Calculated properties

With DFT (PBEsol), we obtain for Tl<sub>2</sub>SeBr<sub>6</sub> in I4/m, no. 87 an energy of formation of -0.6 eV/atom.
Calculations on a (110)-oriented surface of Mg<sub>5</sub>Rh<sub>4</sub>In in P4/mmm, no. 123 (4.4 Å film) with HSE06 hybrid DFT (remark: doubtful: it includes the strain energy of another functional's geometry) yield a surface energy of 1.5 J/m2.
Calculations on Ag<sub>4</sub>Al in I4/m, no. 87 with HSE06 hybrid DFT yield a calculated band gap of 0.0 eV.
Calculations on a (010)-oriented surface of ZrNbSi in Pnma, no. 62 (7.2 Å film) with r2SCAN meta-GGA yield a surface energy of 2.4 J/m2.
Calculations on a (10-10)-oriented surface of YAgSn in P6<sub>3</sub>mc, no. 186 (8.1 Å film) with HSE06 hybrid DFT yield a calculated band gap of 0.0 eV.
With vdW-DF-cx, we obtain for substitutional Cl on the Te site (Cl<sub>Te</sub>) in 1T-TiTe<sub>2</sub> in P-3m1, no. 164 (1 in 18) a density of states within about 0.4 eV of the Fermi level of 0.567 states/eV per atom.
With HSE06 hybrid DFT, we obtain for substitutional Si on the Ge site (Si<sub>Ge</sub>) (8-fold site) in Pd<sub>25</sub>Ge<sub>9</sub> in P-3, no. 147 (1 in 9) (remark: doubtful: it includes the strain energy of another functional's geometry) a substitution energy of -0.5 eV.
Calculations on a (100)-oriented surface of TiVC in I-4m2, no. 119 (8.2 Å film) with r2SCAN meta-GGA yield a work function of 3.7 eV.
Calculations on Fe<sub>2</sub>SiGe in P4/mmm, no. 123 with HSE06 hybrid DFT yield a calculated band gap of 0.0 eV.
With LDA (VWN), we obtain for substitutional In on the Ge site (In<sub>Ge</sub>) in Zr<sub>3</sub>RuAl<sub>3</sub>Ge<sub>2</sub> in P31m, no. 157 (1 in 6) a density of states within about 0.4 eV of the Fermi level of 0.547 states/eV per atom.
With mBEEF, we obtain for a 2D sheet of In<sub>3</sub>Ga<sub>3</sub>SSe<sub>5</sub> in Cm, no. 8 (2 layers) a calculated smallest direct gap of 1.788 eV.
Calculations on substitutional Ta on the Ca site (Ta<sub>Ca</sub>) in CaPd<sub>2</sub>Ga<sub>3</sub> in P6/mmm, no. 191 (1 in 6) with rev-vdW-DF2 yield a density of states within about 0.4 eV of the Fermi level of 0.402 states/eV per atom.